DFT results

LAK + Landauer transport run on Cu at the symmetric (10-11)[1-210] tilt GB in Ru (hcp), sitting substitutionally on Ru positions, solute excess counted as 1.52 solute atoms per nm² (remark: the same calculation in r2SCAN missed its lab check on pure metals' clean boundaries; may not be converged) finished: solute contribution to the specific grain boundary resistance = 0.137 fΩ m², Sharvin-corrected specific resistance = 0.425 fΩ m², mean electron reflectivity = 40.9 %, Landauer conductance divided by cross-sectional area = 0.9628 ×10¹⁵ S/m²
r2SCAN run on H2 as a molecular interstitial in a low-density model of amorphous InGaZnO4 at 5.53 g/cm³ (remark: a learned potential made the glass; not checked against measurements) finished: standard deviation of the lowest single-hop H2 migration barrier over void-adjacent sites in charge state 0 = 0.23 eV, SD of min. single-hop barrier over void-adjacent sites (H2 → metal-bound H + OH, charge 0) = 0.25 eV
HSE06 ΔSCF on r2SCAN+rVV10 geometries run on amorphous Al2O3 with a surface fluorine density of 7.2 nm⁻², surface Al atom (bonded to 4 O and F, and to F of the adsorbate; 1.8 Å below the adsorbate-free surface's top heavy atom) beside intact adsorbed NF3, surface concentration Γ = 0.90 nm⁻² (remark: its lab check passed, but had no case like this; one small patch, and a learned potential made the glass; the surface is metastable, as it has a lower form; partly dissociated, with a bond stretched by over 18%; its calibration, in a metal, may not carry over; at best metastable, as a reacted form is lower) finished: EB(Al 2p3/2) (adsorbate-free surface E_vac = 0, calibrated to one experimental line) = 82.08 eV
ωB97M-V/C-PCM//B3LYP-D4 run on Ge-Si bond breaking by F⁻(aq) in SiGe modeled as a Ge(SiH3)(OH)2-SiH3 cluster, no further explicit waters, etchant at 1 mol/L, associative path (remark: this method missed its lab check; with so few waters the separated reactants lie too high, so the etchant seems too reactive) finished: Gibbs energy ΔG of the post-reactive complex relative to the reactants at infinite separation (25 °C) = -18.6 kJ/mol
HSE06 run on B interstitial within a freestanding 2H-WSe2 monolayer (remark: the same atoms are lower as another defect; such sites, shapes and spins missed their lab check) finished: net magnetic moment from spin at q = -1 = 0.0 μB, B–W bond length to the nearest neighbor (q = -1) = 2.15 Å, net atomic charge of B from Bader analysis, charge state -1 = -0.01 e
r2SCAN+rVV10 run on pseudomorphic Mo on W(100) finished: pseudomorphic strain of the layer relative to its own body-centred cubic (100) plane (positive when stretched) = 0.6 %
rev-vdW-DF2 run on reaction Ti(CH3CH(CH3)O)3(CH3C(CH3)O)* → Ti(CH3CH(CH3)O)3* + CH3C(CH3)O* on Al-terminated Al3Ti(110) finished: length of the breaking Ti-O bond in the transition state = 3.83 Å, imaginary frequency of the transition state (magnitude, rigid slab) = 51 cm-1, Bader charge on the adsorbate in the transition state (net) = -2.69 e, ZPE correction to the forward barrier = -0.03 eV
ωB97M-V/SMD//B3LYP-D4 run on transition state in the aqueous cleavage of the Al-O bond of Al(OH)2(H2O)-OAl(OH)2(H2O) (a cluster model of Al2O3) by water (helped by NH3), 3 further explicit waters, etchant at 1 mol/L, hydrolysis; at this point: Al-O breaks finished: bond order (Wiberg) of the Al–O linkage to the departing fragment = 0.14, IAO-derived charge of the aluminum center = 1.51 e, IAO atomic charge on the departing O atom = -0.92 e
harmonic transition-state theory on optB88-vdW//rev-vdW-DF2 run on OH(ads) → H(ads) + O(ads) on Ir(111) with 9.7 O atoms per nm² preadsorbed, surface cell area 1.03 nm² (remark: the same calculation in rev-vdW-DF2 missed its lab check on clean surfaces' barriers; the layer rearranges into a higher form than its reference, and a lower one may exist; the barrier may be too high, as the path starts above the reactants' lowest state; the search may have missed a lower arrangement of the layer) finished: log10 kf(200 °C) in s⁻¹ = -5.1, log10 kf(300 °C) in s⁻¹ = -2.1, log10 kf(400 °C) in s⁻¹ = 0.0, base-10 logarithm of the per-site reverse rate constant in s⁻¹ at 300 °C and unit coverages = 6.4
r2SCAN on HSE06 geometries run on monoclinic HfO2 (P21/c), Ta on Hf's site, charge 0, spin 1/2, about C1 symmetry, nucleus: Ta with 7 O at 2.01 to 2.22 Å, part of the defect and with the most spin (remark: transition-metal guests' couplings missed their lab check; the orbital term is left out, and may be large; the isotropic part lacks core polarization; in a test radical the isotropic part was over 25% off the all-electron value) finished: A_dip(¹⁸¹Ta) (A∥ = A_iso + 2A_dip) = 64.3 MHz
harmonic transition-state theory on r2SCAN+rVV10//rev-vdW-DF2 run on dissociation of adsorbed CH3CH(CH3)OH into adsorbed CH3CH(CH3)O and H on the N/Ti-terminated TiN(100) surface (remark: the same calculation in rev-vdW-DF2 missed its lab check on barriers) finished: log10 kf(200 °C) in s⁻¹ = 10.4, log10 kf(300 °C) in s⁻¹ = 10.8, log10 kf(400 °C) in s⁻¹ = 11.0, base-10 logarithm of the per-site reverse rate constant in s⁻¹ at 300 °C and unit coverages = 5.3, log10 of the reaction probability per gas-surface collision at 300 °C = 0.0
RPBE on rescaled rev-vdW-DF2 geometries run on Br_Co in CoSi2(110) (Co/Si-terminated, site depth 1.9 Å) (remark: the same calculation in rev-vdW-DF2 missed its lab check on pure metals; metastable, as the impurity lies over 1 eV lower away from the site) finished: substitution energy with Br referenced to HBr(g) − ½ H2(g) and Co to ferromagnetic bulk Co = 4.15 eV, E_seg (vs. equivalent site 3.8 Å deep, negative when this site is preferred) = -0.41 eV
ωB97M-V//PBE0-D3(BJ) run on gas-phase reaction AuCl(C2H4) → AuCl + C2H4 (remark: this method missed its lab check) finished: reaction enthalpy for bond cleavage at 298 K = 187.1 kJ/mol, free energy change ΔG for the reaction at 298 K, 1 bar = 143 kJ/mol, free energy change ΔG for the reaction at 500 K, 1 bar = 112 kJ/mol, free energy change ΔG for the reaction at 700 K, 1 bar = 83 kJ/mol
LC-ωPBE-D3(BJ)/SMD//B3LYP-D4 with no outer waters and a literature proton hydration energy run on aqueous half-reaction [MoOF3(H2O)2] + e⁻ ⇌ [MoF3(OH)2(H2O)]⁻ (remark: the same calculation in ωB97M-V/SMD missed its lab check; the method's mean absolute error on like measurements is 0.44 V) finished: standard-state reduction potential referenced to SHE = -0.38 V
rev-vdW-DF2 run on decomposition of adsorbed CH3CO to adsorbed CH3 and adsorbed CO on the Rh(111) surface (remark: this method missed its lab check) finished: Ea from the adsorbed reactant = 1.09 eV
PBEsol run on Σ29 (730)[001] symmetric tilt grain boundary in bcc Mo (remark: the same calculation in r2SCAN missed its lab check) finished: grain-boundary energy, γGB = 2.203 J/m²
optB88-vdW//rev-vdW-DF2 run on the reaction MoOCl2* → MoOCl* + Cl* on Si-terminated tetragonal MoSi2(112) (remark: this method puts whole depositions too far uphill) finished: ΔE_rxn (species adsorbed separately) = -0.78 eV
B2GP-PLYP-D3(BJ)//ωB97X-D3(BJ) run on reaction Ru(NH2)3(g) + e⁻ → Ru(NH2)2⁺(g) + NH2⁻(g) + e⁻ (remark: not checked against measurements) finished: Eth (thermochemical, 0 K) = 9.90 eV
HSE06 run on 4H-SiC (P63mc), Ga on Si's site, in its lowest form at each charge (remark: not checked against measurements) finished: lowest eigenvalue of the elastic dipole tensor in charge state 0 (positive for lattice expansion) = 1.4 eV, median of the three elastic dipole tensor eigenvalues for the defect with charge 0 (positive when the crystal tends to expand) = 8.7 eV, largest eigenvalue of the defect force-dipole tensor at charge 0 (positive when the defect expands the lattice) = 9.0 eV
HSE06 on r2SCAN geometries run on a-InZnO (In:Zn = 1:1), O atom (bonded to 1 In and 2 Zn; to 2 In and 3 Zn without the defect; 1.60 Å from the defect) at interstitial H (charge -1; as a hydroxyl; nearest metals Zn at 2.3 Å, In at 2.5 Å, In at 2.6 Å, In at 2.8 Å and In at 2.8 Å) (remark: such values missed their lab check; a learned potential made the glass; metals trap two of the electrons, and in HSE06 such forms are almost never as stable as charge +1; includes a lasting rearrangement of the glass; the sign means little, as η is near 1) finished: oxygen-17 quadrupolar coupling C_Q = -4.25 MHz
r2SCAN+rVV10 run on a shorted capacitor of tetragonal (P4mm) PbTiO3 (001) between Pd(001) electrodes, 17 cation planes thick, ending in PbO, fcc Pd strained to fit the film, abrupt single-domain model, at the interface that the polarization points toward (remark: not checked against measurements) finished: film–electrode spacing, measured from the outermost cations to the first electrode plane = 2.50 Å, buckling Δz of the first electrode plane = 0.19 Å, area-normalized Bader charge of the adjacent half-electrode = -1.56 e/nm², average atoms-in-molecules (AIM) charge q(O) of the film's outermost oxygen = -1.16 e, z(outermost O) − z(outermost cations) in the film (z pointing outward) = -0.40 Å
PBE0-D3(BJ) run on the gas-phase reaction W(C2H4)(CO)5 → W(CO)5 + C2H4 finished: initial-state W-C bond length for the ligand that is lost = 2.394 Å, total Wiberg-Mayer bond order to the leaving ligand = 0.67, net charge on the dissociating ligand in the undissociated reactant from Bader analysis = -0.11 e, electronic bond dissociation energy without fragment relaxation = 187 kJ/mol
ωB97M-V//ωB97X-D3(BJ) run on gas-phase dissociative electron attachment e⁻ + HfCl3(OtBu) → HfCl2(OtBu) + Cl⁻ (remark: not checked against measurements) finished: Eth (thermochemical, 0 K) = 1.74 eV
r2SCAN+rVV10 run on polar orthorhombic (Pca21) Hf0.5Zr0.5O2 with Ti on 3.12% of the cation sites, stress-free, one quasi-random Zr16Hf15TiO64 cell, uniform polarization reversal with oxygen crossing the cation planes, through Pbcm finished: mean anion travel with respect to the cation sublattice = 0.694 Å, average dynamical charge per anion along the switching path = -2.03 e
r2SCAN run on molybdenum diarsenide (C2/m), r2SCAN-relaxed structure, b < c < a finished: mean Fermi velocity vF = 4.29 ×10⁵ m/s
r2SCAN run on beta-Si3N4 (P63/m), Ge on N's site, on the N site with 3 Si neighbours at a mean 1.74 Å, net spin 1 μB at charge 0 and 0 μB at charge -1, in a metastable form at charge 0 (remark: one charge is never the lowest (negative U); it has rearranged away from the named sites; this method missed its lab check) finished: E(0/-) - E_VBM = 1.81 eV, E_CBM - E(0/-) = 3.18 eV
ωB97M-V//ωB97X-D3(BJ) run on gas-phase formation of MoHCl4 and SiCl(CH3)3 from MoCl5 and SiH(CH3)3 via ligand exchange finished: ratio of the Eckart tunneling-corrected to the uncorrected rate constant for the highest TS at 100 °C = 1, ratio of the Eckart tunneling-corrected to the uncorrected rate constant for the highest TS at 200 °C = 1, ratio of the Eckart tunneling-corrected to the uncorrected rate constant for the highest TS at 300 °C = 1, ratio of the Eckart tunneling-corrected to the uncorrected rate constant for the highest TS at 400 °C = 1
PBEsol on HSE06 geometries run on wurtzite zinc oxide (P6_3mc), (N_O + N_O) complex, charge +1, spin 1/2, about C1 symmetry, nucleus: Zn with 3 O at 1.92 to 1.93 Å and 1 N at 2.16 Å, 2.16 Å from the atom with the most spin (remark: this charge is never the stable one) finished: zinc-67 nuclear quadrupole coupling constant (NQCC) = 43.4 MHz, spin-up minus spin-down electron count in the atom's Voronoi cell = 0.020 electrons
HSE06-D3(BJ)//r2SCAN+rVV10 run on α-cristobalite SiO2(101) with 4.9 single silanols per nm², reaction Al-O-H* + Hf(NMe2)4 → Al-O-Hf(NMe2)3* + HNMe2 (next cycle's ligand exchange; following O-H* + AlMe3 → O-AlMe2* + CH4 and then O-AlMe2* + H2O → O-AlMe(OH)* + CH4 and then O-AlMe(OH)* + H2O → O-Al(OH)2* + CH4; the grafted Al is bonded to one O and one OH of the surface), 1.63 nm² cell (remark: not checked against measurements; other bonds change too) finished: E_rxn (separated products vs. separated reactants) = -0.72 eV, reaction energy ΔE, separated reactants → adsorbed products (before desorption) = -2.26 eV, E_des (product) = 1.54 eV
LDA run on rutile TiO2 with 4 interstitial H and 1 Ti vacancy in 8 formula units, minimum-energy configuration among those tried, relaxed to σ = 0, SG P1, ideal rutile axes a ≤ b, one domain, 0 K, constant strain (remark: the same calculation in r2SCAN+rVV10 missed its lab check; undoped rutile TiO2 comes out much too soft) finished: lowest principal value of the static dielectric constant κ = 58.3, intermediate principal static dielectric constant = 66.4, maximum principal static relative permittivity = 99.7
r2SCAN + spin-orbit coupling run on Hf3Ni4Ge4 (Immm), r2SCAN structure, axes a < b < c finished: product of bulk resistivity and electron mean free path for current along a, with constant mean free path = 27.6 ×10⁻¹⁶ Ω m², ρλ along the b axis at constant λ = 38.9 ×10⁻¹⁶ Ω m², ρ₀λ product along c (constant mean free path approximation) = 57.3 ×10⁻¹⁶ Ω m², ρ×λ figure of merit (constant mean free path, from the isotropic average of the conductivity tensor) = 37.8 ×10⁻¹⁶ Ω m²
ωB97M-V//ωB97X-D3(BJ) run on gaseous SiI⁻, triplet, anion of: iodosilylidyne radical (remark: the singlet is spin-contaminated, so the true gap is probably about twice this) finished: singlet–triplet electronic energy gap (ES − ET) = 0.29 eV